Simulation summary

## wolframite-type NiMoO4 (P2/c), Sb substituting for Mo, 1 in 4
r2SCAN+rVV10 results
remark: not the ground state
net spin magnetic moment per cell: 7 μ_B
largest on-site spin moment: 1.616 μ_B

## Ba2 In1 O6 Os1 (Fm-3m), La incorporated on the Ba sublattice (La(Ba)), 1 of 8 replaced
OFR2 results
remark: not the ground state
net spin magnetic moment per cell: 11 μ_B
largest on-site spin moment: 1.845 μ_B

## CdIn2O4 (I41/amd), Be substituting for In, 1 in 8
r2SCAN meta-GGA results
net spin magnetic moment per cell: 1 μ_B
largest on-site spin moment: 0.352 μ_B

## Ni3Al (P63/mmc), neutral Ni vacancy, 24-atom cell
DFT (PBEsol) results
remark: doubtful
net spin magnetic moment per cell: 2.424 μ_B

## H2MnPCO6 (C2/m), Cd incorporated on the Mn sublattice (Cd(Mn)), 1 of 4 replaced
PBEsol+U results
net spin magnetic moment per cell: 15 μ_B
largest on-site spin moment: 4.711 μ_B

## Al3 Ga2 P5 (I-4m2), Ge incorporated on the P sublattice (Ge(P)) (site 1 of 3), 1 of 25 replaced
r2SCAN+rVV10 results
remark: doubtful
net spin magnetic moment per cell: 0.250 μ_B
largest on-site spin moment: 0.042 μ_B

## B1 Cu2 In1 S4 (I-4), As incorporated on the S sublattice (As(S)), 1 of 20 replaced
DFT (PBEsol) results
remark: doubtful: the moment doesn't fit the electron count, so bands are partly filled on this k-mesh
net spin magnetic moment per cell: 0.810 μ_B
largest on-site spin moment: 0.101 μ_B

## MgCd3Se4 (P3m1), neutral Mg vacancy, 32-atom cell
DFT-LDA results
net spin magnetic moment per cell: 0.000 μ_B
largest on-site spin moment: 0.000 μ_B

## Zn2Cr3AlSe8 (R-3m), neutral Cr interstitial, 28-atom cell
HSE06 hybrid DFT results
remark: doubtful: the moment doesn't fit the electron count, so bands are partly filled on this k-mesh
net spin magnetic moment per cell: 23.75 μ_B
largest on-site spin moment: 4.045 μ_B

## zinc-blende BP (F-43m), Fe substituting for B, 1 in 27
PBEsol+SOC results
net spin magnetic moment per cell: 0.999 μ_B
largest on-site spin moment: 0.640 μ_B
maximum absolute local orbital moment: 0.004 μ_B

## coesite (SiO2) (C2/c), V substituting for Si (site 2 of 2), 1 in 8
EV93 results
net spin magnetic moment per cell: 0.997 μ_B
largest on-site spin moment: 0.922 μ_B

## Cl6 Cs1 In2 Y1 (R3), Hg incorporated on the In sublattice (Hg(In)) (site 2 of 2), 1 of 6 replaced
DFT (PBEsol) results
net spin magnetic moment per cell: 1 μ_B
largest on-site spin moment: 0.312 μ_B